| Formula | System | Theory | Remark | Lower bound on log10 of the oxidized Co:SiO2 uptake-rate ratio at 150 °C | Lower bound on log10 of the oxidized Co:SiO2 uptake-rate ratio at 250 °C | Lower bound on log10 of the oxidized Co:SiO2 uptake-rate ratio at 350 °C | Upper end of the estimated range of log10 of the oxidized Co to SiO2 uptake rate ratio at 150 °C | Upper end of the estimated range of log10 of the oxidized Co to SiO2 uptake rate ratio at 250 °C | Upper end of the estimated range of log10 of the oxidized Co to SiO2 uptake rate ratio at 350 °C |
|---|---|---|---|---|---|---|---|---|---|
| wurtzite CoO(0001) with 5.7 bridging OH per nm² (a model of cobalt's native oxide) versus amorphous SiO2 with 4.1 OH per nm² | initial uptake of bis(ethylbenzene)molybdenum with no inhibitor, precursor at 10 Pa | transition-state theory on r²SCAN+rVV10 (no better than guessing on published processes) | this method missed its lab check on sticking probabilities; first steps on ideal surfaces, not a film's selectivity; one patch of a glass that a learned potential made; the limits are for a further step that takes 1 s or no time; the slab has a lower form; this approach missed its lab check on selectivity; uptake on SiO2 is rough; uptake on oxidised Co may be too low | 1.6 | 1.4 | 1.3 | 3.1 | 5.2 | 6.7 |